First-principles data

Formula, Case, Functional, Remark, Integrated s spin density within the atom's PAW sphere [electrons], p contribution to the atom's net spin in its projector augmented-wave (PAW) sphere [electrons]
amorphous InGaZnO4, "O atom (neighbours Ga at 1.83 Å (which has 4 O), Ga at 1.90 Å (3 O), In at 2.27 Å (6 O); 4.88 Å from the defect) at an O vacancy holding one H (charge 0; as H on metal; the missing O was bonded to 2 Ga and 1 Zn; nearest metals Ga at 1.9 Å, Zn at 2.5 Å, Ga at 2.9 Å, Ga at 3.0 Å and In at 3.6 Å)", DFT (r2SCAN), a learned potential made the glass; this form is never the stable one in HSE06, 0.003, 0.058